Within ωB97X-D3(BJ), the gas-phase abstraction Ir(acac)(CO)2 + Cl → Ir(CH3C(O)CHC(CH2)O)(CO)2 + HCl (acac: acetylacetonate) is found to have a distance between the C and H atoms of the reacting bond in the first reactant of 1.10 angstrom, a Mayer bond order of the reacting C-H bond in the first reactant of 0.95, a net charge on the Ir atom in reactant 1 by Hirshfeld partitioning of 0.09 e and a Hirshfeld charge of the reaction-site C atom in the first reactant of -0.11 e.

the transition state of the gas-phase oxidative addition Ir(MeCp) + CH4 → IrH(MeCp)(CH3) (singlet channel, step 2 out of 2) was studied in ωB97X-D3(BJ), where its scissile C–H bond distance equals 1.21 angstrom, its C-H MBO (bond broken on reaction) equals 0.69, its Ir–C separation for the bond created by the reaction equals 2.13 angstrom, its Mayer bond order of the new Ir–C bond made by the reaction equals 0.54, its Ir–H separation for the bond created by the reaction equals 1.79 angstrom and its Mayer bond order of the new Ir–H bond made by the reaction equals 0.34.

the gas-phase reaction Ru(C2H5)Cp(CO)2 + Si(O)(OSiH3)3 → Ru(C2H4)Cp(CO)2 + Si(OH)(OSiH3)3 (second reactant: a molecular model of a non-bridging oxygen, which is an Si-O radical; surface modeled: silica) was studied in ωB97X-D3(BJ), where its distance between the C and H atoms of the reacting bond in the first reactant equals 1.10 angstrom, its Mayer bond order of the reacting C-H bond in the first reactant equals 0.97, its net charge on the Ru atom in reactant 1 by Hirshfeld partitioning equals 0.33 e and its Hirshfeld charge of the reaction-site C atom in the first reactant equals -0.14 e.

Within ωB97X-D3(BJ), the transition state of the gas-phase abstraction Ru(dmpd)2 + H → Ru(CH3C(CH2)CHC(CH2)CH2)(dmpd) + H2 (doublet path; dmpd: 2,4-dimethylpentadienyl) is found to have a breaking C–H bond length of 1.34 angstrom, a MBO of the breaking C–H bond of 0.49, an interatomic distance of the nascent H-H bond of 0.95 angstrom and a Mayer bond order of the forming H-H bond of 0.49.

the gas-phase abstraction Ir(MeCp)(chd) + OH → Ir(cyclo[C(CH2)CHCHCHCH])(chd) + H2O (chd: 1,3-cyclohexadiene) was studied in ωB97X-D3(BJ), where its distance between the C and H atoms of the reacting bond in the first reactant equals 1.10 angstrom, its Mayer bond order of the reacting C-H bond in the first reactant equals 0.96, its net charge on the Ir atom in reactant 1 by Hirshfeld partitioning equals 0.15 e and its Hirshfeld charge of the reaction-site C atom in the first reactant equals -0.11 e.

the reactant complex of the gas-phase abstraction Ru(cymene)(chd) + H → Ru(cyclo[C(CH(CH3)2)CHCHC(CH2)CHCH])(chd) + H2 (doublet; chd: 1,3-cyclohexadiene, cymene: p-cymene) was studied in ωB97X-D3(BJ), where its scissile C–H bond distance equals 1.10 angstrom, its C-H MBO (bond broken on reaction) equals 0.96, its H–H distance (bond formed in the reaction) equals 5.74 angstrom and its MBO(H–H) for the bond made in the reaction equals 0.00.

the TS for the abstraction In(CH3)3 + OH → In(CH2)(CH3)2 + H2O in the gas phase (doublet pathway) was studied in ωB97X-D3(BJ), where its breaking C–H bond length equals 1.39 angstrom, its MBO of the breaking C–H bond equals 0.51, its length of the developing oxygen–hydrogen bond equals 1.26 angstrom and its Mayer bond order (MBO) of the O–H bond being formed equals 0.44.

Within ωB97X-D3(BJ), the transition state of the gas-phase abstraction Cu(iPr-amd) + CH3 → Cu(CH3CH(CH3)NC(CH2)NCH(CH3)CH3) + CH4 (doublet path; iPr-amd: N,N'-diisopropylacetamidinate) is found to have a breaking C–H bond length of 1.30 angstrom, a MBO of the breaking C–H bond of 0.55, a length of the developing carbon–hydrogen bond of 1.39 angstrom and a Mayer bond order (MBO) of the C–H bond being formed of 0.51.

the reactant complex of the gas-phase abstraction Ru(dmpd)2 + OH → Ru(CH3C(CH2)CHC(CH2)CH2)(dmpd) + H2O (doublet; dmpd: 2,4-dimethylpentadienyl) was studied in ωB97X-D3(BJ), where its scissile C–H bond distance equals 1.10 angstrom, its C-H MBO (bond broken on reaction) equals 0.95, its O–H separation for the bond created by the reaction equals 2.38 angstrom and its Mayer bond order of the new O–H bond made by the reaction equals 0.00.

Within PBE0-D3(BJ), gaseous CH3NCO is found to have a r(C–H) of 1.09 angstrom, a nearest-neighbour C–N distance of 1.190 angstrom, a max. C-N bond length of 1.43 angstrom and a r(C–O) of 1.17 angstrom.

the transition state of the gas-phase abstraction Ni(EtCp)2 + H → Ni(cyclo[C(CH2CH2)CHCHCHCH])(EtCp) + H2 (doublet pathway) was studied in ωB97X-D3(BJ) (remark: spin-contaminated), where its breaking C–H bond length equals 1.40 angstrom, its MBO of the breaking C–H bond equals 0.43, its interatomic distance of the nascent H-H bond equals 0.93 angstrom and its Mayer bond order of the forming H-H bond equals 0.56.

gaseous CHF2I (name: difluoroiodomethane) was studied in ωB97X-D3(BJ), where its distance between C and H equals 1.090 angstrom, its centre-to-ligand C–F distance equals 1.345 angstrom, its distance between C and I equals 2.134 angstrom, its bond angle ∠(F–C–F) equals 108 °, its F–C–H valence angle equals 110 ° and its F–C–I valence angle equals 110 °.

the gas-phase oxidative addition MoCp(CO)(NO) + CH4 → MoH(CH3)Cp(CO)(NO) was studied in ωB97X-D3(BJ), where its C···H separation in the product after cleavage of this bond equals 3.62 angstrom, its C-H Mayer BO (cleaved bond, product) equals 0.00, its Mo-C distance in the product (new bond) equals 2.22 angstrom, its Mo–C Mayer bond order in the product (new bond) equals 1.04, its Mo-H distance in the product (new bond) equals 1.69 angstrom and its Mo–H Mayer bond order in the product (new bond) equals 0.76.

the gas-phase abstraction Al(CH3)2Cl + CH3 → Al(CH2)(CH3)Cl + CH4 was studied in ωB97X-D3(BJ), where its distance between the C and H atoms of the reacting bond in the first reactant equals 1.10 angstrom, its Mayer bond order of the reacting C-H bond in the first reactant equals 0.93, its net charge on the Al atom in reactant 1 by Hirshfeld partitioning equals 0.58 e and its Hirshfeld charge of the reaction-site C atom in the first reactant equals -0.31 e.

Within ωB97X-D3(BJ), the reactant complex of the gas-phase abstraction Ru(C6H6)(chd) + OH → Ru(cyclo[CH2CHCHCHCHCH])(C6H6) + H2O (doublet; chd: 1,3-cyclohexadiene) is found to have a scissile C–H bond distance of 1.10 angstrom, a C-H MBO (bond broken on reaction) of 0.92, an O–H separation for the bond created by the reaction of 2.51 angstrom and a Mayer bond order of the new O–H bond made by the reaction of 0.00.

Within ωB97X-D3(BJ), the transition state of the gas-phase abstraction Ir(acac)(CO)2 + Cl → Ir(CH3C(O)CHC(CH2)O)(CO)2 + HCl (doublet path; acac: acetylacetonate) is found to have a breaking C–H bond length of 1.32 angstrom, a MBO of the breaking C–H bond of 0.49, a length of the developing chlorine–hydrogen bond of 1.51 angstrom and a Mayer bond order (MBO) of the Cl–H bond being formed of 0.54.

the gas-phase reaction Si(OCH3)3(CH2CH2CH3) + Si(O)(OSiH3)3 → Si(OCH2)(OCH3)2(CH2CH2CH3) + Si(OH)(OSiH3)3 (second reactant: a molecular model of a non-bridging oxygen, which is an Si-O radical; surface modeled: silica) was studied in ωB97X-D3(BJ), where its distance between the C and H atoms of the reacting bond in the first reactant equals 1.10 angstrom, its Mayer bond order of the reacting C-H bond in the first reactant equals 0.98 and its Hirshfeld charge of the reaction-site C atom in the first reactant equals -0.03 e.

the gas-phase abstraction Ru(dmbd)(CO)3 + H → Ru(CH3C(CH2)C(CH2)CH2)(CO)3 + H2 (dmbd: 2,3-dimethylbutadiene) was studied in ωB97X-D3(BJ), where its distance between the C and H atoms of the reacting bond in the first reactant equals 1.10 angstrom, its Mayer bond order of the reacting C-H bond in the first reactant equals 0.96, its net charge on the Ru atom in reactant 1 by Hirshfeld partitioning equals 0.29 e and its Hirshfeld charge of the reaction-site C atom in the first reactant equals -0.11 e.

the gas-phase abstraction Mo(PhEt)2 + H → Mo(cyclo[C(CHCH3)CHCHCHCHCH])(PhEt) + H2 (PhEt: ethylbenzene) was studied in ωB97X-D3(BJ), where its distance between the C and H atoms of the reacting bond in the first reactant equals 1.10 angstrom, its Mayer bond order of the reacting C-H bond in the first reactant equals 0.94, its net charge on the Mo atom in reactant 1 by Hirshfeld partitioning equals 0.24 e and its Hirshfeld charge of the reaction-site C atom in the first reactant equals -0.07 e.

Within ωB97X-D3(BJ), gaseous CHCl2Br⁺ (doublet, cation of: bromodichloromethane) is found to have a distance between C and H of 1.086 angstrom, a shortest center-to-ligand C-Cl distance of 1.692 angstrom, a maximum centre-to-ligand C–Cl distance of 1.766 angstrom, a distance between C and Br of 1.967 angstrom, a smallest Br–C–Cl bond angle of 89 ° and a largest angle subtended at C by Br and Cl of 115 °.

the gas-phase abstraction Pt(CH3)3Cp + H → Pt(CH2)(CH3)2Cp + H2 was studied in ωB97X-D3(BJ), where its distance between the C and H atoms of the reacting bond in the first reactant equals 1.10 angstrom, its Mayer bond order of the reacting C-H bond in the first reactant equals 0.94, its net charge on the Pt atom in reactant 1 by Hirshfeld partitioning equals 0.49 e and its Hirshfeld charge of the reaction-site C atom in the first reactant equals -0.22 e.

the reactant complex of the gas-phase abstraction Pt(MeCp)(CH3)3 + Cl → Pt(cyclo[C(CH2)CHCHCHCH])(CH3)3 + HCl (doublet) was studied in ωB97X-D3(BJ), where its scissile C–H bond distance equals 1.11 angstrom, its C-H MBO (bond broken on reaction) equals 0.93, its Cl–H separation for the bond created by the reaction equals 2.98 angstrom and its Mayer bond order of the new Cl–H bond made by the reaction equals 0.00.

Within ωB97X-D3(BJ), gaseous CH2ClBr⁺ (doublet, cation of: bromochloromethane) is found to have a centre-to-ligand C–H distance of 1.085 angstrom, a distance between C and Cl of 1.754 angstrom, a distance between C and Br of 1.933 angstrom, a Br–C–Cl valence angle of 91 °, a Br–C–H valence angle of 111 ° and a Cl–C–H valence angle of 112 °.

Within ωB97X-D3(BJ), the gas-phase abstraction Ru(EtCp)(dmpd) + CH3 → Ru(cyclo[C(CH2CH2)CHCHCHCH])(dmpd) + CH4 (dmpd: 2,4-dimethylpentadienyl) is found to have a distance between the C and H atoms of the reacting bond in the first reactant of 1.10 angstrom, a Mayer bond order of the reacting C-H bond in the first reactant of 0.97, a net charge on the Ru atom in reactant 1 by Hirshfeld partitioning of 0.34 e and a Hirshfeld charge of the reaction-site C atom in the first reactant of -0.12 e.